First-principles data

With G0W0@ωB97X-D3(BJ)//ωB97X-D3(BJ), we obtain for gaseous Sc(OH)2 (name: dihydroxoscandium) (remark: not checked against measurements) a vertical ionization energy from occupied level 7 (counted from the HOMO, degenerate levels as one) of 38.6 eV and a vertical ionization energy from occupied level 8 (counted from the HOMO, degenerate levels as one) of 39.1 eV. With G0W0@ωB97X-D3(BJ)//ωB97X-D3(BJ), we obtain for gaseous Ru(allyl)(cod) (name: (allyl)(1,5-cyclooctadiene)ruthenium) (remark: not checked against measurements) a vertical ionization energy from occupied level 7 (counted from the HOMO, degenerate levels as one) of 8.0 eV, a vertical ionization energy from occupied level 8 (counted from the HOMO, degenerate levels as one) of 8.3 eV, a vertical ionization energy from occupied level 9 (counted from the HOMO, degenerate levels as one) of 9.3 eV, a vertical ionization energy from occupied level 10 (counted from the HOMO, degenerate levels as one) of 9.9 eV, a vertical ionization energy from occupied level 11 (counted from the HOMO, degenerate levels as one) of 11.2 eV and a vertical ionization energy from occupied level 12 (counted from the HOMO, degenerate levels as one) of 12.1 eV. With G0W0@ωB97X-D3(BJ)//ωB97X-D3(BJ), we obtain for gaseous WMe3 (name: trimethyltungsten) (remark: not checked against measurements) a vertical ionization energy from occupied level 7 (counted from the HOMO, degenerate levels as one) of 13.6 eV, a vertical ionization energy from occupied level 8 (counted from the HOMO, degenerate levels as one) of 13.9 eV and a vertical ionization energy from occupied level 9 (counted from the HOMO, degenerate levels as one) of 21.6 eV. With G0W0@ωB97X-D3(BJ)//ωB97X-D3(BJ), we obtain for gaseous GeH(vinyl) (name: hydrido(vinyl)germanium) a vertical ionization energy from occupied level 7 (counted from the HOMO, degenerate levels as one) of 19.3 eV. With G0W0@ωB97X-D3(BJ)//ωB97X-D3(BJ), we obtain for gaseous Ru(dmae) (name: (2-dimethylaminoethoxo)ruthenium) (remark: not checked against measurements; a ground state's spin is unsure) a vertical ionization energy from occupied level 7 (counted from the HOMO, degenerate levels as one) of 9.0 eV, a vertical ionization energy from occupied level 8 (counted from the HOMO, degenerate levels as one) of 9.7 eV, a vertical ionization energy from occupied level 9 (counted from the HOMO, degenerate levels as one) of 10.9 eV, a vertical ionization energy from occupied level 10 (counted from the HOMO, degenerate levels as one) of 12.8 eV, a vertical ionization energy from occupied level 11 (counted from the HOMO, degenerate levels as one) of 13.0 eV and a vertical ionization energy from occupied level 12 (counted from the HOMO, degenerate levels as one) of 13.5 eV. With G0W0@ωB97X-D3(BJ)//ωB97X-D3(BJ), we obtain for gaseous CH2FCH2F (name: 1,2-difluoroethane) a vertical ionization energy from occupied level 7 (counted from the HOMO, degenerate levels as one) of 18.3 eV and a vertical ionization energy from occupied level 8 (counted from the HOMO, degenerate levels as one) of 18.3 eV. With G0W0@ωB97X-D3(BJ)//ωB97X-D3(BJ), we obtain for gaseous AsI (name: arsenic monoiodide) (remark: not checked against measurements) a vertical ionization energy from occupied level 7 (counted from the HOMO, degenerate levels as one) of 18.7 eV and a vertical ionization energy from occupied level 8 (counted from the HOMO, degenerate levels as one) of 22.1 eV. With G0W0@ωB97X-D3(BJ)//ωB97X-D3(BJ), we obtain for gaseous InMePh (name: methyl(phenyl)indium) (remark: not checked against measurements) a vertical ionization energy from occupied level 7 (counted from the HOMO, degenerate levels as one) of 12.2 eV, a vertical ionization energy from occupied level 8 (counted from the HOMO, degenerate levels as one) of 12.4 eV, a vertical ionization energy from occupied level 9 (counted from the HOMO, degenerate levels as one) of 13.6 eV, a vertical ionization energy from occupied level 10 (counted from the HOMO, degenerate levels as one) of 13.8 eV, a vertical ionization energy from occupied level 11 (counted from the HOMO, degenerate levels as one) of 13.8 eV and a vertical ionization energy from occupied level 12 (counted from the HOMO, degenerate levels as one) of 14.3 eV. Calculations on gaseous TaH2Cl3 (name: trichlorodihydridotantalum) with G0W0@ωB97X-D3(BJ)//ωB97X-D3(BJ) (remark: not checked against measurements) yield a vertical ionization energy from occupied level 7 (counted from the HOMO, degenerate levels as one) of 14.3 eV, a vertical ionization energy from occupied level 8 (counted from the HOMO, degenerate levels as one) of 14.8 eV, a vertical ionization energy from occupied level 9 (counted from the HOMO, degenerate levels as one) of 25.0 eV and a vertical ionization energy from occupied level 10 (counted from the HOMO, degenerate levels as one) of 25.5 eV. With G0W0@ωB97X-D3(BJ)//ωB97X-D3(BJ), we obtain for gaseous SeH(NMe2) (name: (dimethylamido)hydridoselenium) a vertical ionization energy from occupied level 7 (counted from the HOMO, degenerate levels as one) of 15.6 eV, a vertical ionization energy from occupied level 8 (counted from the HOMO, degenerate levels as one) of 16.1 eV and a vertical ionization energy from occupied level 9 (counted from the HOMO, degenerate levels as one) of 19.8 eV. Calculations on gaseous Y(OEt)3 (name: triethoxoyttrium) with G0W0@ωB97X-D3(BJ)//ωB97X-D3(BJ) (remark: not checked against measurements) yield a vertical ionization energy from occupied level 7 (counted from the HOMO, degenerate levels as one) of 15.0 eV, a vertical ionization energy from occupied level 8 (counted from the HOMO, degenerate levels as one) of 15.3 eV, a vertical ionization energy from occupied level 9 (counted from the HOMO, degenerate levels as one) of 15.6 eV, a vertical ionization energy from occupied level 10 (counted from the HOMO, degenerate levels as one) of 19.6 eV, a vertical ionization energy from occupied level 11 (counted from the HOMO, degenerate levels as one) of 19.8 eV and a vertical ionization energy from occupied level 12 (counted from the HOMO, degenerate levels as one) of 23.4 eV. With G0W0@ωB97X-D3(BJ)//ωB97X-D3(BJ), we obtain for gaseous HfEt(NMe2)2 (name: bis(dimethylamido)(ethyl)hafnium) (remark: not checked against measurements) a vertical ionization energy from occupied level 7 (counted from the HOMO, degenerate levels as one) of 12.0 eV, a vertical ionization energy from occupied level 8 (counted from the HOMO, degenerate levels as one) of 12.4 eV, a vertical ionization energy from occupied level 9 (counted from the HOMO, degenerate levels as one) of 12.9 eV, a vertical ionization energy from occupied level 10 (counted from the HOMO, degenerate levels as one) of 13.2 eV, a vertical ionization energy from occupied level 11 (counted from the HOMO, degenerate levels as one) of 13.8 eV and a vertical ionization energy from occupied level 12 (counted from the HOMO, degenerate levels as one) of 14.1 eV. With G0W0@ωB97X-D3(BJ)//ωB97X-D3(BJ), we obtain for gaseous SnMe2(OMe) (name: methoxodimethyltin) (remark: not checked against measurements) a vertical ionization energy from occupied level 7 (counted from the HOMO, degenerate levels as one) of 10.8 eV, a vertical ionization energy from occupied level 8 (counted from the HOMO, degenerate levels as one) of 13.0 eV, a vertical ionization energy from occupied level 9 (counted from the HOMO, degenerate levels as one) of 13.4 eV, a vertical ionization energy from occupied level 10 (counted from the HOMO, degenerate levels as one) of 14.1 eV, a vertical ionization energy from occupied level 11 (counted from the HOMO, degenerate levels as one) of 14.4 eV and a vertical ionization energy from occupied level 12 (counted from the HOMO, degenerate levels as one) of 14.8 eV. With G0W0@ωB97X-D3(BJ)//ωB97X-D3(BJ), we obtain for gaseous Ru(CO)3(NCMe) (name: (acetonitrile)tricarbonylruthenium) (remark: not checked against measurements) a vertical ionization energy from occupied level 7 (counted from the HOMO, degenerate levels as one) of 13.9 eV, a vertical ionization energy from occupied level 8 (counted from the HOMO, degenerate levels as one) of 14.0 eV, a vertical ionization energy from occupied level 9 (counted from the HOMO, degenerate levels as one) of 14.8 eV, a vertical ionization energy from occupied level 10 (counted from the HOMO, degenerate levels as one) of 15.1 eV, a vertical ionization energy from occupied level 11 (counted from the HOMO, degenerate levels as one) of 16.4 eV and a vertical ionization energy from occupied level 12 (counted from the HOMO, degenerate levels as one) of 17.1 eV. With G0W0@ωB97X-D3(BJ)//ωB97X-D3(BJ), we obtain for gaseous TiCl4(PH3) (name: tetrachloro(phosphine)titanium) (remark: not checked against measurements) a vertical ionization energy from occupied level 7 (counted from the HOMO, degenerate levels as one) of 14.0 eV, a vertical ionization energy from occupied level 8 (counted from the HOMO, degenerate levels as one) of 15.2 eV, a vertical ionization energy from occupied level 9 (counted from the HOMO, degenerate levels as one) of 22.2 eV, a vertical ionization energy from occupied level 10 (counted from the HOMO, degenerate levels as one) of 24.6 eV and a vertical ionization energy from occupied level 11 (counted from the HOMO, degenerate levels as one) of 25.0 eV. Calculations on gaseous Zr(NMe2)3(OSiH3) (name: tris(dimethylamido)(siloxo)zirconium) with G0W0@ωB97X-D3(BJ)//ωB97X-D3(BJ) (remark: not checked against measurements) yield a vertical ionization energy from occupied level 7 (counted from the HOMO, degenerate levels as one) of 13.7 eV, a vertical ionization energy from occupied level 8 (counted from the HOMO, degenerate levels as one) of 13.8 eV, a vertical ionization energy from occupied level 9 (counted from the HOMO, degenerate levels as one) of 15.0 eV, a vertical ionization energy from occupied level 10 (counted from the HOMO, degenerate levels as one) of 15.4 eV, a vertical ionization energy from occupied level 11 (counted from the HOMO, degenerate levels as one) of 15.8 eV and a vertical ionization energy from occupied level 12 (counted from the HOMO, degenerate levels as one) of 17.4 eV. Calculations on gaseous TiMe2 (name: dimethyltitanium) with G0W0@ωB97X-D3(BJ)//ωB97X-D3(BJ) (remark: not checked against measurements) yield a vertical ionization energy from occupied level 7 (counted from the HOMO, degenerate levels as one) of 21.1 eV. With G0W0@ωB97X-D3(BJ)//ωB97X-D3(BJ), we obtain for gaseous Ni(CO)(CNMe) (name: carbonyl(methyl isocyanide)nickel) (remark: not checked against measurements) a vertical ionization energy from occupied level 7 (counted from the HOMO, degenerate levels as one) of 15.0 eV, a vertical ionization energy from occupied level 8 (counted from the HOMO, degenerate levels as one) of 17.0 eV, a vertical ionization energy from occupied level 9 (counted from the HOMO, degenerate levels as one) of 18.1 eV, a vertical ionization energy from occupied level 10 (counted from the HOMO, degenerate levels as one) of 19.1 eV, a vertical ionization energy from occupied level 11 (counted from the HOMO, degenerate levels as one) of 25.5 eV and a vertical ionization energy from occupied level 12 (counted from the HOMO, degenerate levels as one) of 30.4 eV. With G0W0@ωB97X-D3(BJ)//ωB97X-D3(BJ), we obtain for gaseous Cu(hfac)2 (name: bis(hexafluoroacetylacetonato)copper) (remark: not checked against measurements) a vertical ionization energy from occupied level 7 (counted from the HOMO, degenerate levels as one) of 12.3 eV, a vertical ionization energy from occupied level 8 (counted from the HOMO, degenerate levels as one) of 12.6 eV, a vertical ionization energy from occupied level 9 (counted from the HOMO, degenerate levels as one) of 12.6 eV, a vertical ionization energy from occupied level 10 (counted from the HOMO, degenerate levels as one) of 12.9 eV, a vertical ionization energy from occupied level 11 (counted from the HOMO, degenerate levels as one) of 13.2 eV and a vertical ionization energy from occupied level 12 (counted from the HOMO, degenerate levels as one) of 13.5 eV. Calculations on gaseous Ru(PH3) (name: (phosphine)ruthenium) with G0W0@ωB97X-D3(BJ)//ωB97X-D3(BJ) (remark: not checked against measurements; a species has a lower, rearranged form) yield a vertical ionization energy from occupied level 7 (counted from the HOMO, degenerate levels as one) of 11.6 eV, a vertical ionization energy from occupied level 8 (counted from the HOMO, degenerate levels as one) of 13.5 eV, a vertical ionization energy from occupied level 9 (counted from the HOMO, degenerate levels as one) of 13.5 eV and a vertical ionization energy from occupied level 10 (counted from the HOMO, degenerate levels as one) of 20.6 eV. Calculations on gaseous Se(NH2)(NHtBu) (name: amido(tert-butylamido)selenium) with G0W0@ωB97X-D3(BJ)//ωB97X-D3(BJ) yield a vertical ionization energy from occupied level 7 (counted from the HOMO, degenerate levels as one) of 13.3 eV, a vertical ionization energy from occupied level 8 (counted from the HOMO, degenerate levels as one) of 13.7 eV, a vertical ionization energy from occupied level 9 (counted from the HOMO, degenerate levels as one) of 14.1 eV, a vertical ionization energy from occupied level 10 (counted from the HOMO, degenerate levels as one) of 14.7 eV, a vertical ionization energy from occupied level 11 (counted from the HOMO, degenerate levels as one) of 15.5 eV and a vertical ionization energy from occupied level 12 (counted from the HOMO, degenerate levels as one) of 16.2 eV. Calculations on gaseous SiH3(OtBu) (name: (tert-butoxy)silane) with G0W0@ωB97X-D3(BJ)//ωB97X-D3(BJ) yield a vertical ionization energy from occupied level 7 (counted from the HOMO, degenerate levels as one) of 14.4 eV, a vertical ionization energy from occupied level 8 (counted from the HOMO, degenerate levels as one) of 15.7 eV, a vertical ionization energy from occupied level 9 (counted from the HOMO, degenerate levels as one) of 16.2 eV, a vertical ionization energy from occupied level 10 (counted from the HOMO, degenerate levels as one) of 17.4 eV and a vertical ionization energy from occupied level 11 (counted from the HOMO, degenerate levels as one) of 19.6 eV. Calculations on gaseous CoCp(SMe2) (name: (cyclopentadienyl)(dimethyl sulfide)cobalt) with G0W0@ωB97X-D3(BJ)//ωB97X-D3(BJ) (remark: not checked against measurements) yield a vertical ionization energy from occupied level 7 (counted from the HOMO, degenerate levels as one) of 8.1 eV, a vertical ionization energy from occupied level 8 (counted from the HOMO, degenerate levels as one) of 8.2 eV, a vertical ionization energy from occupied level 9 (counted from the HOMO, degenerate levels as one) of 9.1 eV, a vertical ionization energy from occupied level 10 (counted from the HOMO, degenerate levels as one) of 9.4 eV, a vertical ionization energy from occupied level 11 (counted from the HOMO, degenerate levels as one) of 10.0 eV and a vertical ionization energy from occupied level 12 (counted from the HOMO, degenerate levels as one) of 10.2 eV. Calculations on gaseous CuO (name: copper monoxide) with G0W0@ωB97X-D3(BJ)//ωB97X-D3(BJ) (remark: not checked against measurements) yield a vertical ionization energy from occupied level 7 (counted from the HOMO, degenerate levels as one) of 11.4 eV, a vertical ionization energy from occupied level 8 (counted from the HOMO, degenerate levels as one) of 11.9 eV, a vertical ionization energy from occupied level 9 (counted from the HOMO, degenerate levels as one) of 11.9 eV, a vertical ionization energy from occupied level 10 (counted from the HOMO, degenerate levels as one) of 12.2 eV, a vertical ionization energy from occupied level 11 (counted from the HOMO, degenerate levels as one) of 12.6 eV and a vertical ionization energy from occupied level 12 (counted from the HOMO, degenerate levels as one) of 13.1 eV. With G0W0@ωB97X-D3(BJ)//ωB97X-D3(BJ), we obtain for gaseous SiMe3(OMe) (name: methoxytrimethylsilane) a vertical ionization energy from occupied level 7 (counted from the HOMO, degenerate levels as one) of 14.4 eV, a vertical ionization energy from occupied level 8 (counted from the HOMO, degenerate levels as one) of 14.9 eV, a vertical ionization energy from occupied level 9 (counted from the HOMO, degenerate levels as one) of 15.5 eV and a vertical ionization energy from occupied level 10 (counted from the HOMO, degenerate levels as one) of 17.1 eV. Calculations on gaseous POCl2 (name: dichlorooxophosphorus) with G0W0@ωB97X-D3(BJ)//ωB97X-D3(BJ) (remark: not checked against measurements) yield a vertical ionization energy from occupied level 7 (counted from the HOMO, degenerate levels as one) of 13.5 eV, a vertical ionization energy from occupied level 8 (counted from the HOMO, degenerate levels as one) of 13.8 eV, a vertical ionization energy from occupied level 9 (counted from the HOMO, degenerate levels as one) of 14.6 eV, a vertical ionization energy from occupied level 10 (counted from the HOMO, degenerate levels as one) of 15.1 eV, a vertical ionization energy from occupied level 11 (counted from the HOMO, degenerate levels as one) of 15.2 eV and a vertical ionization energy from occupied level 12 (counted from the HOMO, degenerate levels as one) of 15.6 eV. Calculations on gaseous AlMe(acac) (name: (acetylacetonato)(methyl)aluminium) with G0W0@ωB97X-D3(BJ)//ωB97X-D3(BJ) (remark: not checked against measurements) yield a vertical ionization energy from occupied level 7 (counted from the HOMO, degenerate levels as one) of 13.1 eV, a vertical ionization energy from occupied level 8 (counted from the HOMO, degenerate levels as one) of 13.1 eV, a vertical ionization energy from occupied level 9 (counted from the HOMO, degenerate levels as one) of 13.8 eV, a vertical ionization energy from occupied level 10 (counted from the HOMO, degenerate levels as one) of 14.2 eV, a vertical ionization energy from occupied level 11 (counted from the HOMO, degenerate levels as one) of 14.9 eV and a vertical ionization energy from occupied level 12 (counted from the HOMO, degenerate levels as one) of 14.9 eV. Calculations on gaseous Nb(OEt) (name: ethoxoniobium) with G0W0@ωB97X-D3(BJ)//ωB97X-D3(BJ) (remark: not checked against measurements) yield a vertical ionization energy from occupied level 7 (counted from the HOMO, degenerate levels as one) of 14.1 eV, a vertical ionization energy from occupied level 8 (counted from the HOMO, degenerate levels as one) of 15.6 eV, a vertical ionization energy from occupied level 9 (counted from the HOMO, degenerate levels as one) of 16.1 eV, a vertical ionization energy from occupied level 10 (counted from the HOMO, degenerate levels as one) of 20.1 eV, a vertical ionization energy from occupied level 11 (counted from the HOMO, degenerate levels as one) of 23.8 eV and a vertical ionization energy from occupied level 12 (counted from the HOMO, degenerate levels as one) of 29.7 eV. Calculations on gaseous TeMe (name: methyltellurium) with G0W0@ωB97X-D3(BJ)//ωB97X-D3(BJ) (remark: not checked against measurements) yield a vertical ionization energy from occupied level 7 (counted from the HOMO, degenerate levels as one) of 17.9 eV, a vertical ionization energy from occupied level 8 (counted from the HOMO, degenerate levels as one) of 18.8 eV and a vertical ionization energy from occupied level 9 (counted from the HOMO, degenerate levels as one) of 23.2 eV. Calculations on gaseous SePh2 (name: diphenylselenium) with G0W0@ωB97X-D3(BJ)//ωB97X-D3(BJ) yield a vertical ionization energy from occupied level 7 (counted from the HOMO, degenerate levels as one) of 12.4 eV, a vertical ionization energy from occupied level 8 (counted from the HOMO, degenerate levels as one) of 12.7 eV, a vertical ionization energy from occupied level 9 (counted from the HOMO, degenerate levels as one) of 13.0 eV, a vertical ionization energy from occupied level 10 (counted from the HOMO, degenerate levels as one) of 13.2 eV, a vertical ionization energy from occupied level 11 (counted from the HOMO, degenerate levels as one) of 14.0 eV and a vertical ionization energy from occupied level 12 (counted from the HOMO, degenerate levels as one) of 14.6 eV. Calculations on gaseous SnBr (name: tin monobromide) with G0W0@ωB97X-D3(BJ)//ωB97X-D3(BJ) (remark: not checked against measurements) yield a vertical ionization energy from occupied level 7 (counted from the HOMO, degenerate levels as one) of 23.5 eV. Calculations on gaseous W(NH3) (name: amminetungsten) with G0W0@ωB97X-D3(BJ)//ωB97X-D3(BJ) (remark: not checked against measurements) yield a vertical ionization energy from occupied level 7 (counted from the HOMO, degenerate levels as one) of 29.6 eV.